Computed values

Calculations on a surface W atom (bonded to 10 W, and to N of the adsorbate; 0.1 Å above the adsorbate-free surface's top heavy atom) beside reacted SiMe3(NHSiMe3) (split into C5H16NSi2 (on W) and CH3 (on W)) on bare W(110) surface (surface coverage 0.88 nm⁻²) with PBEsol ΔSCF on r2SCAN+rVV10 geometries (remark: its lab check passed, but had no case like this; other products may be lower) yield a core-level W 4f7/2 binding energy (from the Fermi level, calibrated to one measured line) of 31.32 eV and a core-level W 4f7/2 binding-energy shift (relative to the substrate's own line) of -0.07 eV.